{"compound": "GaN", "system": "pair made of a Cd substitutional on Ga and a F substitutional on N, charge -1, atom: F with 2 Ga at 1.88 to 2.03 Å and 1 Cd at 2.24 Å, part of the defect", "method": "r2SCAN meta-GGA", "ground-state Bader charge of F [e]": -0.83}
{"compound": "wurtzite AlN", "space_group": "P63mc", "system": "Si on Al's site next to a vacancy of N, net spin 1 μB at charge -1 and 0 μB at charge -2, in a metastable form at charge -2", "method": "HSE06 + one-dimensional multiphonon theory", "remark": "one charge is never the lowest (negative U); depends on where the coupling is taken; such values missed their lab check badly, and real capture can be far faster", "direct nonradiative multiphonon electron capture cross section at T = 300 K, initial charge state -1 [cm²]": 1e-20, "direct nonradiative multiphonon electron capture cross section at T = 150 K, initial charge state -1 [cm²]": 2e-21, "direct nonradiative multiphonon electron capture cross section at T = 450 K, initial charge state -1 [cm²]": 2.4e-20, "direct multiphonon electron capture coefficient at 300 K for the defect in charge state -1 [cm³/s]": 2.2e-13, "thermal activation energy of σn near 300 K, electron capture at q = -1 [eV]": 0.06}
{"compound": "hydrolytic Si–N scission by the acid H₃O⁺(aq) in a Si(NHSiH₃)₂F-NHSiH₃ cluster representing silicon nitride", "system": "associative pathway, 3 additional explicit waters, etchant concentration 1 mol/L", "method": "ωB97M-V/C-PCM//B3LYP-D4", "remark": "this method missed its lab check; the change with temperature is unreliable; ωB97M-V's Si-N barriers are far below those from measured etch rates", "per-bond log10 TST rate (rate in s⁻¹) for 1 M etchant at T = 80 °C": 4.9, "per-bond log10 TST rate (rate in s⁻¹) for 1 M etchant at T = 160 °C": 4.7}
{"compound": "one F atom on free-standing graphene with a six-atom hole (one ring) whose 6 rim atoms each carry one F", "method": "r2SCAN+rVV10", "remark": "the atom probably desorbs more easily than it passes; changing places with one of the sheet's atoms may be far easier; changing places with one of the sheet's atoms is probably far easier", "zero-point vibrational correction to the crossing barrier from the adsorbed minimum [eV]": -0.03}
{"compound": "vacancy-compensated Ho-doped ZrO₂ (monoclinic, P21/c) with 12.5% Ho on cation sites and 3.12% vacancies on O sites", "system": "zero stress, one Zr₂₈Ho₄O₆₂ special quasirandom structure (SQS)", "method": "HSE06 hybrid DFT", "remark": "not checked against measurements", "tr(ε∞)/3": 4.38}
{"compound": "O vacancy with 2 of its neighboring O swapped for 2 N, near the a-La₂O₃/a-SiO₂ interface", "system": "a-La₂O₃ side of interface 1, d = 1.8 Å", "method": "HSE06 hybrid DFT", "remark": "one site in one model; a metastable level; the glass itself may hold the carrier; a lower electronic state wasn't relaxed; the defect moves or rebonds away from this site; includes a wider rearrangement of the stack; this method missed its lab check", "ε(-1/-2) − E_VBM, a-La₂O₃ [eV]": 4.45}
{"compound": "InAs(100) slab", "space_group": "F4̄3m", "system": "18.3 Å thick slab, stepped cut, 6.11 × 6.11 Å surface cell", "method": "r2SCAN meta-GGA", "remark": "the clean faces are a reconstruction, which may need heat to form; may depend on the slab's thickness; may be a surface state", "E_vac − E_HOMO [eV]": 4.91}
{"compound": "InGaZnO₄ (amorphous, quench rate = 3 K/ps)", "system": "Ga atom (neighbours O at 1.80 and 1.85 Å; H at 1.68 Å; nearest metal Zn at 2.77 Å; 1.66 Å from the defect) with the most spin in its sphere at an O vacancy holding one H (charge 0; as H on metal; the missing O was bonded to 2 In and 1 Ga; nearest metals Ga at 1.7 Å, In at 2.0 Å, In at 2.4 Å, Ga at 3.3 Å and Zn at 3.4 Å)", "method": "HSE06 on r2SCAN geometries", "remark": "a learned potential made the glass; it may ionize in a larger cell; this form is never the stable one in HSE06", "s-orbital spin population in the atom's PAW sphere [electrons]": 0.109, "atomic p spin population (PAW sphere) [electrons]": 0.109, "spin-up minus spin-down d occupation in the atom's PAW sphere [electrons]": 0.011}
{"compound": "Ti(CH₃)Cl* → TiCl* + CH₃* on Si/Ti-terminated Ti₅Si₃(0001)", "method": "harmonic transition-state theory on RPBE//rev-vdW-DF2", "remark": "the program warned about an electronic state", "200 °C forward rate constant, log10(k/s⁻¹)": 6.0, "300 °C forward rate constant, log10(k/s⁻¹)": 7.1, "400 °C forward rate constant, log10(k/s⁻¹)": 8.0, "log10 of the reverse rate constant in s⁻¹ at 300 °C, per site at unit coverages": 4.1}
{"compound": "gas-phase protolysis NbH3Cp2 + N2H4 → NbH2(NH2NH)Cp2 + H2", "method": "PBE0-D3(BJ)//ωB97X-D3(BJ)", "remark": "the same calculation in ωB97M-V missed its lab check on transition metals' reaction enthalpies", "H(products) − H(reactants) at 298 K [kJ/mol]": 37.0}
{"compound": "TMS-functionalized α-cristobalite SiO₂(101) with 2.4 O-TMS and 2.4 OH per nm²", "system": "surface O atom (bonded to H and Si, and to B of the adsorbate; 3.3 Å below the adsorbate-free surface's top heavy atom) beside intact adsorbed BH3, adsorbate coverage of 0.61 per nm²", "method": "HSE06 ΔSCF on r2SCAN+rVV10 geometries", "remark": "its lab check passed, but had no case like this; one of several forms of this termination; at best metastable, as a reacted form is lower", "O 1s core-level binding energy (CLBE, from the surface's pre-adsorption vacuum level, aligned to one measured peak) [eV]": 539.25, "O 1s binding energy shift relative to the substrate peak [eV]": 2.02}
{"compound": "single Bi atom adsorbed at a close-packed step of Cu(100)", "method": "r2SCAN+rVV10", "remark": "this method missed its lab check on barriers", "hopping activation energy on the upper side of the step, on the terrace [eV]": 0.547, "step-edge diffusion barrier (hopping along the step's foot) [eV]": 0.242, "step-descent barrier by hopping, from the upper step edge [eV]": 1.071, "Ehrlich-Schwoebel (ES) barrier, hopping mechanism, as descent saddle minus terrace saddle [eV]": 0.488, "step-edge exchange barrier for downward transport, referenced to the adatom at the upper edge [eV]": 0.593, "saddle-point energy for step descent by exchange relative to the terrace-diffusion saddle point [eV]": 0.009}
{"compound": "amorphous In-Ga-Zn oxide (In:Ga:Zn = 5:1:6)", "system": "O atom (bonded to 2 In and 1 Zn; 3.15 Å from the defect) at interstitial H (charge -1; as a hydroxyl; nearest metals Zn at 2.4 Å, In at 2.4 Å, Zn at 2.4 Å, In at 2.5 Å and Zn at 2.9 Å)", "method": "HSE06 on r2SCAN geometries", "remark": "such values missed their lab check; a learned potential made the glass; the structure isn't a minimum in HSE06; it may ionize in a larger cell; metals trap two of the electrons, and in HSE06 such forms are almost never as stable as charge +1", "¹⁷O QCC (C_Q) [MHz]": 6.07}
{"compound": "bond-breaking step HCOOH* → COOH* + hydrogen adatom on ruthenium (0001) with a preadsorbed C₂H₅ density of 4.9 nm⁻²", "system": "simulation cell of 1.02 nm² in the surface plane", "method": "harmonic transition-state theory on RPBE//rev-vdW-DF2", "remark": "the layer has a lower arrangement that the search missed; the search may have missed a lower arrangement of the layer; the barrier may be far too high, as the top wasn't joined to the reactant; no saddle, as the path falls straight to the products", "log10 of the reverse rate constant in s⁻¹ at 300 °C, per site at unit coverages": 4.1}
{"compound": "Ti diffusion along the Σ13 (431)[1̄11] symmetric tilt grain boundary in bcc Mo", "method": "r2SCAN meta-GGA", "remark": "this method missed its lab check", "diffusion activation energy along [1̄11], including any defect formation [eV]": 3.14, "diffusion activation energy along [25̄7], including any defect formation [eV]": 3.20, "activation energy difference relative to bulk diffusion, along the easiest direction [eV]": -1.42, "Ea,gb(min) − Ea,bulk + ΔE_seg [eV]": -1.46}
{"compound": "intermediate in the gas-phase exchange of ligands between W(CH₃)₃F₃ and Al(CH₃)₃ to give W(CH₃)₄F₂ and Al(CH₃)₂F", "system": "S = 0, new bonds formed and old bonds not yet broken", "method": "ωB97M-V//ωB97X-D3(BJ)", "remark": "not checked against measurements", "ΔH(298 K) relative to separated reactants [kJ/mol]": -86.6}
{"compound": "Ruddlesden-Popper Sr₅Ti₄O₁₃ supercell (2 f.u.) in which Ba replaces 4 of the Sr atoms", "system": "lowest arrangement found, stress-free, space group Fmm2, the ideal Ruddlesden-Popper cell's axes a ≤ b", "method": "DFT-LDA", "remark": "not checked against measurements; functionals disagree on how polar it is; the cell is polar, so this may be a frozen ferroelectric's response; includes local shifts around the defects", "point-charge polarization with formal ionic charges [μC/cm2]": 2.9}
{"compound": "Ti2AlC", "space_group": "P63/mmc", "system": "Li migration by the vacancy mechanism, on Al's site, paired with a vacancy of Al", "method": "RPBE on r2SCAN geometries", "remark": "the same calculation in r2SCAN missed its lab check; a structure wasn't relaxed in its final electronic state", "activation energy of diffusion at a fixed vacancy concentration [eV]": 0.76}
{"compound": "TiC/o-ZrO₂/TiC stack in short circuit ((001)-oriented Pca2_1 film, Ti-terminated (111) electrodes)", "system": "8 cation planes across the film, misfit taken up by straining the rock-salt TiC, abrupt single-domain approximation, P measured from cubic fluorite, planes indexed from the interface at the tail of P", "method": "r2SCAN+rVV10", "remark": "not checked against measurements; the film became distorted at an interface", "polar cation–anion offset (out of plane, cation plane no. 2) [Å]": 0.27, "polar cation–anion offset (out of plane, cation plane no. 3) [Å]": 0.28, "polar cation–anion offset (out of plane, cation plane no. 4) [Å]": 0.28, "polar cation–anion offset (out of plane, cation plane no. 5) [Å]": 0.28, "polar cation–anion offset (out of plane, cation plane no. 6) [Å]": 0.28, "polar cation–anion offset (out of plane, cation plane no. 7) [Å]": 0.18}
{"compound": "hydrogen-passivated germanium (110) surface outside the reaction site", "system": "reaction SnCl3* + H* → SnCl2* + HCl(g) (elimination from an adsorbed fragment; the group's Cl leaves with the other site's H) at two bonded surface atoms (Ge-SnCl3 and Ge-H), 1.36 nm² slab cell", "method": "r2SCAN+rVV10", "remark": "not checked against measurements", "best-site reaction energy, products separated [eV]": 1.14}
{"compound": "amorphous In-Ga-Zn-O (In:Ga:Zn = 4:2:3)", "system": "O atom (bonded to 1 In and 2 Ga; 2.62 Å from the defect) at an O vacancy with one H 2.2 Å away (charge -1; as H on metal; the missing O was bonded to 2 In and 2 Ga; the metals nearest to the vacant site are In at 1.5 Å, Zn at 1.7 Å, In at 2.3 Å, Ga at 2.8 Å and Ga at 3.7 Å)", "method": "r2SCAN meta-GGA", "remark": "not checked against measurements; a learned potential made the glass; metals trap two of the electrons, and in HSE06 such forms are almost never as stable as charge +1; without the cell's charged background, about 0.2 eV higher per unit of positive charge; with the core hole its sign may differ", "O 1s binding energy shift in the initial-state approximation, relative to the O mean in the pristine film [eV]": 0.16, "O 1s BE shift (initial state only, same atom, defective minus pristine) [eV]": 0.06}
{"compound": "Pca2_1 Hf₀.₅Zr₀.₅O₂ (100) slab in vacuum (6 cation layers)", "system": "P along c, Hf and Zr in alternate planes, 1×2 periodicity, bare slab, doping 2 In_Hf and 1 V_O per 51 Å², dopant sites in the second cation plane from the face with the lower vacuum level before doping", "method": "r2SCAN on r2SCAN+rVV10 geometries", "remark": "not checked against measurements", "solution energy per In, taking up bixbyite In₂O₃ and giving off monoclinic HfO₂ [eV per In]": 0.723, "vacuum-level shift on doping at the face where the level was initially higher minus that at the face where it was initially lower [eV]": -0.19}
{"compound": "reaction In(OH)₂(H₂O)-PH₂ + CH3COOH (aq, In-P cleavage, InP cluster model)", "system": "plus 3 explicit H2O, etchant conc. 1 M, route beginning with attachment of the incoming group to the metal", "method": "PBE0-D3(BJ)/SMD//B3LYP-D4", "remark": "this method missed its lab check; includes the metal's uptake of water; the metal may hold too few waters", "Gibbs energy of activation Δ‡G for TS1 measured from the isolated reactants (formation of the In-O bond, 25 °C) [kJ/mol]": -14.6, "relative Gibbs energy of intermediate 1 (bond intact, new group other than H2O on the metal center, 25 °C, separated reactants = 0) [kJ/mol]": -41.4, "ΔG‡(TS2) with respect to the separated reactants for In–O bond formation at 25 °C [kJ/mol]": -33.3, "ΔG(separated reactants → Int2) at 25 °C, with the bond still intact and a new ligand other than water on the metal [kJ/mol]": -48.6, "TS3 free energy referenced to the free reactants (H transfer, 25 °C) [kJ/mol]": 44.7}
{"compound": "W substituting for Ga near the a-Al₂O₃/a-InGa₃Zn₂O₈ interface", "system": "0.6 Å into the amorphous InGa3Zn2O8 from interface 1, at a site bonded to 4 O, Fermi level at the VBM of amorphous InGa3Zn2O8, against bcc W and α-Ga", "method": "HISS", "remark": "one site in one model; includes a wider rearrangement of the stack; not converged with the cell's size; a hybrid's energy for a metal is a doubtful reference; not checked against measurements", "formation energy (q = +2) [eV]": -6.12}
{"compound": "the reaction Rh(chd)* + O* → Rh(cyclo[CH2CHCHCHCHCH])* + OH* on Rh(100)", "system": "chd: 1,3-cyclohexadiene", "method": "harmonic transition-state theory on r2SCAN+rVV10//rev-vdW-DF2", "remark": "the same calculation in rev-vdW-DF2 missed its lab check on barriers; a lower path, on which other bonds change too, may exist", "log10 k_fwd (s⁻¹ per site, unit coverages) at 200 °C": 2.2, "log10 k_fwd (s⁻¹ per site, unit coverages) at 300 °C": 4.1, "log10 k_fwd (s⁻¹ per site, unit coverages) at 400 °C": 5.3}
{"compound": "transition state of the gas-phase protolysis Rh(EtCp)(cod) + HCOOH → Rh(HCOO)(cod) + EtCpH", "system": "singlet path; EtCpH: 1-ethylcyclopentadiene, cod: 1,5-cyclooctadiene", "method": "ωB97X-D3(BJ)", "length of the forming H–C bond [Å]": 1.41, "BO_Mayer(H–C) of the forming bond": 0.43}
{"compound": "monoclinic HfO2", "space_group": "P21/c", "system": "C on O's site next to Ta on Hf's site, charge -2, spin 1/2, on the O site with 4 Hf at a mean 2.20 Å, about C1 symmetry, nucleus: Hf with 6 O at 2.06 to 2.27 Å and 1 C at 2.19 Å, 3.42 Å from the atom with the most spin", "method": "HSE06 hybrid DFT", "local spin population from Voronoi analysis [electrons]": 0.020, "s-orbital spin population in the atom's PAW sphere [electrons]": 0.001, "atomic d spin population ρd (PAW sphere) [electrons]": 0.020}
{"compound": "P at the coincidence interface of Mo(110) with N-terminated wurtzite AlN(000-1)", "system": "substituting on the most compressed Mo site, one solute atom per 0.84 nm², matched at 6:5 surface cells, rotated by 19.5°, AlN strained by 1.4% and -0.6%", "method": "r2SCAN meta-GGA", "remark": "not checked against measurements; an idealized interface, with no sites tried inside the AlN", "E_seg vs. substitutional solute in bulk Mo (E_seg < 0: segregation favored) [eV]": -0.99}
{"compound": "SiH₂Cl₂* dissociation into SiHCl₂* and H* on the Si-terminated (112) surface of tetragonal WSi₂ with 18.5 preadsorbed W atoms per nm²", "system": "simulation cell of 1.24 nm² in the surface plane", "method": "rev-vdW-DF2", "remark": "this method missed its lab check on clean surfaces' barriers; the layer is metastable; only an estimate, as no saddle converged; a reactant or product has no intact minimum; it binds differently on the clean surface; further bonds break past the saddle", "change in apparent activation energy relative to the clean surface, both measured from the gas phase [eV]": -3.64}
{"compound": "IrSi", "space_group": "Pnma", "system": "He migration by the interstitial mechanism, on the way He takes a site of Si and pushes that atom out, at the highest saddle for diffusion along [010], He next to 4 Si and 6 Ir, host Si displaced off the lattice sites", "method": "r2SCAN meta-GGA", "QTAIM atomic charge q(He) [e]": -0.11, "helium atomic volume V from Bader partitioning [Å3]": 4.3}
{"compound": "antipolar orthorhombic (Pbca) ZrO2 with Ga on 6.25% of the cation sites and compensating vacancies on 1.56% of the O sites", "system": "clamped to the polar phase's (111) plane at +2% biaxial strain, in its own lowest orientation, one quasi-random Zr30Ga2O63 cell", "method": "r2SCAN meta-GGA", "remark": "not checked against measurements", "energy above the polar Pca2_1 film [meV per formula unit]": 18.5}
{"compound": "H interstitial near the interface between HfO₂/SiO₂ and Si₀.₇₅Ge₀.₂₅(001) strained to Si", "system": "0.6 Å into the Si0.75Ge0.25 from interface 1, the upper (001) face of Si0.75Ge0.25 against SiO2, bonded to 2 Si at charge +1, bonded to 1 Si at charge -1", "method": "HSE06 hybrid DFT", "remark": "one site in one model; shallow levels aren't counted; its rebonding leaves an atom further out short of a bond", "equilibrium charge state with EF = E_VBM of Si₀.₇₅Ge₀.₂₅ [e]": 1, "stable charge state at the CBM of Si₀.₇₅Ge₀.₂₅ [e]": -1}